First-principles data

formula, case, functional, remark, ¹⁷O quadrupolar coupling constant C_Q [MHz]
a-InGaZnO4 at a low density of 5.53 g/cm³, "O atom (bonded to 2 In and 1 Zn at 1.87 to 2.14 Å), quenched sample no. 5, free of defects", LAK on r2SCAN geometries, such values missed their lab check; a learned potential made the glass, 3.25